DFT results

| compound | symmetry | method | bulk modulus [GPa] |
|---|---|---|---|
| CoRu2 | P-3m1, #164 | r2SCAN | 281 |
| InAl2BS6 | P31 | r2SCAN | 42 |